Computed values

Within r2SCAN+rVV10 on rescaled PBEsol geometries, the step along [001] on the (110) surface of Ir [Fm-3m] (unreconstructed, one layer high) (remark: not checked against measurements; not converged with the slab's thickness or the k-mesh; not resolved from the numerical error) is found to have a step-step interaction coefficient A (energy per unit length A/w², terrace width w) of 400 meV Å.

The reaction O-Pd(acac)* + N2H4 → O-Pd(NHNH2)* + Hacac (co-reactant's ligand exchange; following O-H* + Pd(acac)2 → O-Pd(acac)* + Hacac; the grafted Pd is bonded to one O and one OH of the surface) on α-cristobalite SiO2(101) with 4.9 single silanols per nm² (1.63 nm² cell) was studied in RPBE//r2SCAN+rVV10 (remark: r2SCAN+rVV10 missed its lab check on barriers; a barrierless path may exist), where its reaction barrier with respect to the adsorbed initial state equals 1.52 eV, its transition-state energy relative to the separated reactants equals 0.38 eV and its reverse barrier from the adsorbed products equals -0.01 eV.

Within HSE06, nitrogen substituting for oxygen (NO) in A-La₂O₃ (M_tot = 0 μ_B at q = +7, M_tot = 1 μ_B at q = +6, metastable state at q = +7) (remark: it has rearranged away from the named sites; a lower electronic state was found; one charge is never the lowest (negative U); an unsure charge correction; one charge would lose its carrier to a band; the host also self-traps holes; such energies were too low in their lab check) is found to have a vertical photoionization energy for hole emission from charge state +7 of 1.58 eV.

Within HSE06, molybdenum substituting for gallium (MoGa) in GaAs (ground-state configuration in each charge state) is found to have a principal value of the isotropic elastic dipole tensor, P, for q = -1 and EF = E_VBM (positive = expansive) of 0.9 eV.

Within r²SCAN, a magnesium–hydrogen defect pair (Mg_B–Hᵢ) in BN [F4̄3m] (charge -2, Cs symmetry, local vibrational mode: the highest of 3, mainly a stretch of B-H) (remark: rough, as the stretch pulls hard on its neighbours) is found to have a H→D isotope shift of the defect's harmonic vibrational frequency of -785.9 1/cm, a ratio of harmonic wavenumbers before and after replacing the H atom in the defect with deuterium of 1.384 and a harmonic frequency shift Δω for ¹⁰B relative to ¹¹B at a boron site 1.16 Å away from the defect's hydrogen of 4.6 1/cm.

An N atom (in C6H14N; bonded to 2 C, and to 2 Co of the surface) of the adsorbed product of the step SiH3(NiPr2) → SiH3* + NiPr2* on clean Co(0001) (θ = 1.19 nm⁻²) was studied in PBEsol ΔSCF on r2SCAN+rVV10 geometries (remark: its lab check passed, but had no case like this; the product may have lower forms), where its N 1s binding energy (referenced to the Fermi level, calibrated to one measured line) equals 397.86 eV.

Within HSE06, a gallium–gallium defect pair (GaAl–GaAl) in sapphire (Al₂O₃) (charge +1, spin 1/2, about C1 symmetry, nucleus: Al with 6 O at 1.84 to 1.96 Å, 1.91 Å from the atom with the most spin) is found to have a ²⁷Al quadrupolar coupling constant of -2.61 MHz, a quadrupolar asymmetry parameter ηQ of 0.87, a ∫(ρ↑ − ρ↓) dV over the atom's Voronoi cell of -0.005 electrons, a s-orbital spin population in the atom's PAW sphere of -0.002 electrons, an atomic p spin population ρp (PAW sphere) of -0.004 electrons and a d-projected spin magnetization within the atom's PAW sphere of -0.001 electrons.

Within CCSD(T)//ωB97X-D3(BJ), the gas-phase dissociative ionization e⁻ + GaMe2Ph → GaMe2⁺ + Ph + 2 e⁻ (remark: not checked against measurements) is found to have a thermodynamic energy threshold E_thr at 0 K of 9.80 eV.

Within HSE06 on r2SCAN geometries, an O atom (bonded to 3 In and 1 Zn at 2.03 to 2.20 Å) in a-InGaZnO (In:Ga:Zn = 5:1:6) (sample 5, generated by quenching, no defect introduced) (remark: such values missed their lab check; a learned potential made the glass) is found to have a ¹⁷O quadrupole coupling constant (C_Q) of 1.85 MHz.

Within LAK on r2SCAN geometries, an O atom (bonded to 3 Ga; 2.82 Å from the defect) at interstitial H (charge -1; as H on metal; nearest metals Ga at 1.6 Å, Ga at 2.0 Å, Ga at 3.1 Å, Ga at 3.6 Å and Ga at 3.6 Å) in Ga₂O₃ in the amorphous phase (remark: such values missed their lab check; a learned potential made the glass; usually not the lowest form at this charge) is found to have a ¹⁷O quadrupole coupling constant (C_Q) of 4.52 MHz.

Within HSE06, C on Si's site near the interface of Al2O3 on 4H-SiC(0001) (3.4 Å into the 4H-SiC from interface 1, the Si face, (0001), of 4H-SiC against Al2O3, at a site bonded to 4 C) (remark: one site in one model; one charge is only metastable; this method missed its lab check; includes rebonding) is found to have a configuration coordinate displacement ΔQ for the 0/-2 transition of 5.4 amu^½ Å.

Within r2SCAN ΔSCF on r2SCAN+rVV10 geometries, a Cl atom (in Cl2HHfO; bonded to Hf; accepting an H bond from O; one of 2 alike) of the adsorbed product of the step O-HfCl3* + H2O → O-HfCl2(OH)* + HCl (earlier: HfCl4 binds at O-H and loses Cl as HCl) on a-InGaZnO₄ functionalized with OH at 6.9 groups/nm² (θ = 0.86 nm⁻²) (remark: its lab check passed, but had no case like this; one small patch, and a learned potential made the glass; the surface is metastable, as it has a lower form; the product may have lower forms) is found to have an EB(Cl 2p3/2) (adsorbate-free surface E_vac = 0, calibrated to one experimental line) of 202.56 eV.

Within rev-vdW-DF2//r2SCAN+rVV10, the etch step (*As)(*Br)GaBr2 → the surface without it + GaBr3(g) (GaBr3 leaving; once the site has reacted with 3 Br2) on bare In0.5Ga0.5As(110) (1.46 nm² cell) (remark: not checked against measurements; no saddle was found; the alloy is an ordered stand-in) is found to have an E_act of 0.98 eV and a ΔE_overall (maximum of later-state minus earlier-state energy, incl. desorption) of 0.98 eV.

Within PBEsol, the band of the umbrella of CH3 bonded to O (one mode per cell) at the reacting site before the step OMe* → H2C=O* + H* (earlier: OMe is adsorbed alone) on bare Ru(0001) (1.0 nm² cell) (remark: not checked against measurements) is found to have an IR intensity per cell with the field normal to the surface of 1.8 km/mol.

Within RPBE on r2SCAN geometries, Cd migration by the vacancy mechanism in HfN [Fm-3m] (on Hf's site, paired with a vacancy of Hf) (remark: the same calculation in r2SCAN missed its lab check) is found to have an activation energy of diffusion at a fixed vacancy concentration of 3.95 eV.

A carbon–scandium defect pair (CO–ScHf) in ordered Hf₀.₅Zr₀.₅O₂ [Pc] (ordered phase of the alloy, minimum-energy defect configuration at each q) was studied in r²SCAN (remark: the spin is unsure; not checked against measurements), where its minimum eigenvalue of the elastic dipole tensor P(q = +1), electron chemical potential at the VBM (positive for a defect that expands the host) equals 0.2 eV, its second-largest principal value of the elastic dipole tensor Pij at q = +1 with the Fermi level at the valence band edge (positive sign for expansion) equals 6.4 eV and its largest elastic dipole eigenvalue at charge +1, Fermi energy at the valence-band maximum (positive if the lattice expands) equals 8.6 eV.